Within r²SCAN, LiYNiSi (F-43m) is found to have a density of 5.071 g cm⁻³, an average distance from each atom to its closest neighbor of 2.688 angstrom, a unit-cell edge length a of 6.208 angstrom and an average distance from the Ni site to its 8 nearest neighbors of 2.688 angstrom.
Within r²SCAN, GaIn<sub>2</sub>Ni<sub>3</sub>Ti<sub>3</sub> (Amm2) is found to have a density of 7.552 g cm⁻³, an average distance from each atom to its closest neighbor of 2.512 angstrom, a unit-cell edge length a of 3.205 angstrom, a unit cell dimension b of 12.12 angstrom, a c lattice constant of 7.005 angstrom and an average nearest-neighbor distance around Ga (CN = 4) of 2.424 angstrom.
Within HSE06, Al<sub>2</sub>InLuO<sub>6</sub> (P-3m1) is found to have a density of 6.594 g cm⁻³, an average distance from each atom to its closest neighbor of 1.928 angstrom, a unit-cell edge length a of 3.310 angstrom, a c lattice constant of 11.67 angstrom and an average distance from the Lu site to its 6 nearest neighbors of 2.197 angstrom.
Within r²SCAN, Cu2SSc2SeTe2 (C2, #5) is found to have a density of 5.483 g cm⁻³, an average distance from each atom to its closest neighbor of 2.441 angstrom, a unit-cell edge length a of 13.61 angstrom, a unit cell dimension b of 4.227 angstrom, a c lattice constant of 6.396 angstrom and a β (conventional cell) of 106.3 degrees.
Within r²SCAN, Y<sub>3</sub>In<sub>2</sub>Sc<sub>2</sub>N<sub>7</sub> (R3m) is found to have a density of 6.191 g cm⁻³, an average distance from each atom to its closest neighbor of 2.343 angstrom, a unit-cell edge length a of 3.356 angstrom, a c lattice constant of 56.45 angstrom and an average distance from the Y site to its 6 nearest neighbors of 2.393 angstrom.
Ru<sub>3</sub>Nb<sub>2</sub>Ti (P4/mmm) was studied in r²SCAN, where its density equals 9.718 g cm⁻³, its average distance from each atom to its closest neighbor equals 2.693 angstrom, its unit-cell edge length a equals 3.070 angstrom, its c lattice constant equals 9.734 angstrom and its average distance from the Nb site to its 14 nearest neighbors equals 2.912 angstrom.
RuNb<sub>3</sub> (Pm-3n) was studied in r²SCAN, where its density equals 9.291 g cm⁻³, its average distance from each atom to its closest neighbor equals 2.646 angstrom, its unit-cell edge length a equals 5.139 angstrom and its average nearest-neighbor distance around Ru (CN = 12) equals 2.873 angstrom.
Within r²SCAN, Al<sub>2</sub>RuZr (F-43m) is found to have a density of 6.441 g cm⁻³, an average distance from each atom to its closest neighbor of 2.742 angstrom, a unit-cell edge length a of 6.333 angstrom and an average distance from the Zr site to its 8 nearest neighbors of 2.742 angstrom.
Within r²SCAN+rVV10, GeBi2Te4 (R-3m) is found to have a density of 7.306 g cm⁻³, an average distance from each atom to its closest neighbor of 3.027 angstrom, a unit-cell edge length a of 4.333 angstrom, a c lattice constant of 41.98 angstrom and an average distance from the Ge site to its 6 nearest neighbors of 2.997 angstrom. When it is measured, the density is 7.54 g/cm³ (hexagonal, experimental density) and a = 4.318, c = 41.259 Å (trigonal, XRD).
Within r²SCAN, ordered In<sub>0.25</sub>Ga<sub>0.75</sub>Sb (P3m1) is found to have a density of 5.530 g cm⁻³, an average distance from each atom to its closest neighbor of 2.682 angstrom, a unit-cell edge length a of 4.398 angstrom, a c lattice constant of 14.54 angstrom and an average distance from the Sb site to its 4 nearest neighbors of 2.706 angstrom.
MnTiBaSb<sub>2</sub>O (Pmmm) was studied in r²SCAN, where its density equals 6.008 g cm⁻³, its average distance from each atom to its closest neighbor equals 2.552 angstrom, its unit-cell edge length a equals 3.982 angstrom, its unit cell dimension b equals 4.384 angstrom, its c lattice constant equals 7.911 angstrom and its average distance from the Sb site to its 4 nearest neighbors equals 2.852 angstrom.
Ca<sub>2</sub>KRbAs<sub>2</sub> (P4mm) was studied in r²SCAN, where its density equals 2.859 g cm⁻³, its average distance from each atom to its closest neighbor equals 3.109 angstrom, its unit-cell edge length a equals 5.134 angstrom, its c lattice constant equals 7.813 angstrom and its average distance from the As site to its 4 nearest neighbors equals 2.960 angstrom.